Computed values

With r2SCAN+rVV10, we obtain for substitutional nitrogen on the oxygen site (N_{O}) (site 1 of 3) in high-pressure δ-vanadium pentoxide (10% N doping) a net spin magnetic moment per cell of 1 μ_B and a largest local spin magnetic moment μ_spin of 0.639 μ_B.
Calculations on a neutral Ga-on-As antisite (site 3 of 3) in In3GaP2As2 (P-4m2) (32-atom cell) with PBEsol+D3(BJ) (remark: doubtful) yield a net spin magnetic moment per cell of 0.410 μ_B and a largest local spin magnetic moment μ_spin of 0.061 μ_B.
With SOGGA, we obtain for substitutional lead on the gallium site (Pb_{Ga}) in gallium niobate (C2/m, no. 12) (1 of 6 replaced) a net spin magnetic moment per cell of 1 μ_B and a largest local spin magnetic moment μ_spin of 0.267 μ_B.
Calculations on substitutional cadmium on the aluminum site (Cd_{Al}) (site 1 of 5) in Ga₃Al₅N₇P (P3m1, no. 156) (1 of 15 replaced) with r2SCAN+D3(BJ)-ATM (remark: doubtful) yield a net spin magnetic moment per cell of 0.120 μ_B and a largest local spin magnetic moment μ_spin of 0.026 μ_B.
Calculations on substitutional nitrogen on the oxygen site (N_{O}) (next to 1 Be) in K₂BeO₂ (P2₁/c, no. 14) (1 of 16 replaced) with DFT (PBEsol) yield a net spin magnetic moment per cell of 1 μ_B and a largest local spin magnetic moment μ_spin of 0.528 μ_B.
With DFT (r2SCAN), we obtain for Ag substituting for Cd in Pt3CdO6 (Cmmm) (1 in 4) (remark: doubtful: the moment doesn't fit the electron count, so bands are partly filled on this k-mesh) a net spin magnetic moment per cell of 0.564 μ_B and a largest local spin magnetic moment μ_spin of 0.193 μ_B.
Calculations on substitutional nitrogen on the oxygen site (N_{O}) (site 3 of 3) in beta-lithium phosphate (1 of 16 replaced) with PBEsol+SOC yield a net spin magnetic moment per cell of 1 μ_B, a largest local spin magnetic moment μ_spin of 0.521 μ_B and a largest magnitude of the atomic orbital moment μL of 0.000 μ_B.
Calculations on Re substituting for Se in β-InSe (P63/mmc) (25% Re) with MVS (remark: doubtful) yield a net spin magnetic moment per cell of 0.308 μ_B and a largest local spin magnetic moment μ_spin of 0.106 μ_B.
Calculations on a neutral hydrogen interstitial defect (Hᵢ) in KNiIrCl₆ (P312, no. 149) (27-atom supercell) with optB88-vdW yield a net spin magnetic moment per cell of 5 μ_B and a largest local spin magnetic moment μ_spin of 1.422 μ_B.
Calculations on substitutional boron on the carbon site (B_{C}) (site 1 of 2) in Na₂Ca₂C₃O₉ (Amm2, no. 38) (1 of 6 replaced) with DFT (LDA) yield a net spin magnetic moment per cell of 0.982 μ_B and a largest local spin magnetic moment μ_spin of 0.330 μ_B.
With EV93, we obtain for Pb substituting for Au in K5AuO2Te (P4/mmm) (1 in 4) a net spin magnetic moment per cell of 1.002 μ_B and a largest local spin magnetic moment μ_spin of 0.150 μ_B.
Calculations on N substituting for S (site 2 of 7) in Pt3SnSeS7 (P1) (1 in 28) with rVV10 yield a net spin magnetic moment per cell of 1 μ_B and a largest local spin magnetic moment μ_spin of 0.607 μ_B.